Calculated properties

r²SCAN ΔSCF gives the nitrogen-silicon pair (N_O–Si_Hf) in monoclinic hafnium oxide (charge -1, on the O site with 4 Hf at 2.14 to 2.25 Å, atom: N with 1 Si at 1.76 Å and 3 Hf at 2.22 to 2.30 Å, part of the defect) (remark: such values missed their lab check) a core-level N 1s binding-energy shift (relative to N on O's site at charge -1) of 0.69 eV, an initial-state part of the N 1s shift (relative to N on O's site at charge -1) of 0.56 eV and a final-state (screening) part of the N 1s shift (relative to N on O's site at charge -1) of 0.13 eV.
PBEsol ΔSCF on r²SCAN+rVV10 geometries gives an N atom (bonded to H and 2 C, and to Ti of the surface) of intact adsorbed HNMe2 on pristine C54 TiSi₂(001) (adsorbed at an areal density of 0.64/nm²) (remark: not checked against measurements; the thin slab distorts; the surface is metastable, as it has a lower form) a core-level N 1s binding-energy shift (relative to N bonded to H and 2 C in gaseous HNMe2, after adding the adsorbate-free surface's work function) of -0.48 eV.
HSE06 ΔSCF on r²SCAN+rVV10 geometries gives an N atom (in C4H13N2Si; bonded to 2 C and Si; accepting an H bond from O) of the adsorbed product of the step O-H* + SiH(NMe2)3 → O-SiH(NMe2)2* + HNMe2 on hydroxylated α-cristobalite SiO₂(101) (single silanols, 4.9 OH/nm²) (adsorbed at an areal density of 0.61/nm²) (remark: not checked against measurements; the product may have lower forms) a core-level N 1s binding-energy shift (relative to N bonded to 2 C and Si in gaseous SiH(NMe2)3) of 0.76 eV.
PBEsol ΔSCF on r²SCAN+rVV10 geometries predicts that an N atom (bonded to H and 2 C) of intact adsorbed imidazole on Mo(110) surface with a 1/2 ML (2×1) oxygen overlayer in threefold sites (adsorbed at an areal density of 0.89/nm²) (remark: not checked against measurements; at best metastable, as a reacted form is lower) has a core-level N 1s binding-energy shift (relative to N bonded to H and 2 C in gaseous imidazole, after adding the adsorbate-free surface's work function) of -0.41 eV.
r²SCAN ΔSCF on r²SCAN+rVV10 geometries gives an N atom (in C9H24HfN3; bonded to 2 C and Hf; one of 3 alike) of the adsorbed product of the step N-H* + Hf(NEtMe)4 → N-Hf(NEtMe)3* + HNEtMe on Si(100)-(2×1), with one NH2 and one H on each dimer, and every NH2 on the same side of the row (coverage 0.85 per nm²) (remark: not checked against measurements; the product may have lower forms) a core-level N 1s binding-energy shift (relative to N bonded to 2 C and Hf in gaseous Hf(NEtMe)4) of -1.30 eV, an initial-state part of the N 1s shift (relative to N bonded to 2 C and Hf in gaseous Hf(NEtMe)4) of -0.17 eV and a final-state (screening) part of the N 1s shift (relative to N bonded to 2 C and Hf in gaseous Hf(NEtMe)4) of -1.13 eV.
r²SCAN ΔSCF on r²SCAN+rVV10 geometries predicts that an N atom (in C2H9N2Si; bonded to 2 C and Si) of the adsorbed product of the step N-SiH(NMe2)2* + NH3 → N-SiH(NH2)(NMe2)* + HNMe2 (earlier: SiH(NMe2)3 binds at N-H and loses NMe2 as HNMe2) on β-Si3N4(0001) with 6.0 NH2 and 6.0 NH per nm² (coverage 0.67 per nm²) (remark: not checked against measurements; the product may have lower forms) has a core-level N 1s binding-energy shift (relative to N bonded to 2 C and Si in gaseous SiH(NMe2)3) of -1.14 eV, an initial-state part of the N 1s shift (relative to N bonded to 2 C and Si in gaseous SiH(NMe2)3) of -0.37 eV and a final-state (screening) part of the N 1s shift (relative to N bonded to 2 C and Si in gaseous SiH(NMe2)3) of -0.77 eV.
r²SCAN ΔSCF on r²SCAN+rVV10 geometries gives an N atom (bonded to 2 C and Sn) of intact adsorbed Sn(NMe2)4 on bare amorphous InGaZnO4 (coverage 0.86 per nm²) (remark: not checked against measurements; one small patch, and a learned potential made the glass) a core-level N 1s binding-energy shift (relative to N bonded to 2 C and Sn in gaseous Sn(NMe2)4) of 0.25 eV, an initial-state part of the N 1s shift (relative to N bonded to 2 C and Sn in gaseous Sn(NMe2)4) of 1.17 eV and a final-state (screening) part of the N 1s shift (relative to N bonded to 2 C and Sn in gaseous Sn(NMe2)4) of -0.92 eV.
HSE06 ΔSCF gives an N atom (bonded to 1 Si at 1.84 Å, 1 Al at 1.91 Å and 2 Ga at 1.98 to 2.06 Å; 5.1 Å from the defect's centre; 0.7 Å into the Al0.25Ga0.75N from the interface at the N face (000-1) of Al0.25Ga0.75N) at an N vacancy (charge +2; spin moment 1 μB; 1.8 Å into the amorphous Si3N4 from the interface at the N face (000-1) of Al0.25Ga0.75N) in a stack of Si₃N₄/Al₀.₂₅Ga₀.₇₅N structure with polar interfaces (remark: atoms' shifts narrowly missed their lab check; one small model of the interface; the mean of any spin-split line; not converged with the cell's size) a core-level N 1s binding-energy shift (relative to the mean line inside the Al0.25Ga0.75N without the defect) of 1.26 eV.
PBEsol ΔSCF on r²SCAN+rVV10 geometries gives an N atom (in N2; bonded to N) of reacted N2O (split into N2 (on Ti) and O (on Ti)) on bare TiN(100) surface (adsorbed at an areal density of 0.86/nm²) (remark: not checked against measurements; other products may be lower) a core-level N 1s binding-energy shift (relative to N bonded to N in gaseous N2O, after adding the adsorbate-free surface's work function) of -5.84 eV.
r²SCAN ΔSCF on HSE06 geometries gives an N atom (bonded to 1 H at 1.01 Å and 2 Si at 1.71 to 1.75 Å; 5.1 Å from the defect's centre; 2.9 Å into the amorphous Si3N4 from the interface) at an N vacancy (charge 0; spin moment 1 μB; 5.8 Å into the amorphous Si3N4 from the interface) in a stack of SiO₂ film on Si₃N₄ (remark: atoms' shifts narrowly missed their lab check; one small model of the interface; the mean of any spin-split line; atoms move off their sites) a core-level N 1s binding-energy shift (relative to the mean line inside the amorphous Si3N4 without the defect) of 0.52 eV.
PBEsol ΔSCF on HSE06 geometries gives an N atom (bonded to 1 Al at 1.83 Å and 3 Ga at 1.93 to 1.96 Å; 1.1 Å into the GaN from the interface at the N face (000-1) of GaN) in a stack of (0001) GaN capped with Al₂O₃ (remark: atoms' shifts narrowly missed their lab check; one small model of the interface; the glass has partly ordered) a core-level N 1s binding-energy shift (relative to the mean line inside the GaN) of -0.05 eV, an initial-state part of the N 1s shift (relative to the mean line inside the GaN) of -0.34 eV and a final-state (screening) part of the N 1s shift (relative to the mean line inside the GaN) of 0.29 eV.
HSE06 ΔSCF on r²SCAN geometries gives the nitrogen-oxygen pair (Nᵢ–Oᵢ) in 4H-silicon carbide (4H polytype, charge +1, on the C site with 4 Si at 1.89 Å, atom: N with 2 C at 1.44 to 1.49 Å and 1 Si at 1.63 Å, part of the defect) (remark: such values missed their lab check) a core-level N 1s binding-energy shift (relative to N on C's site at charge +1) of -0.86 eV.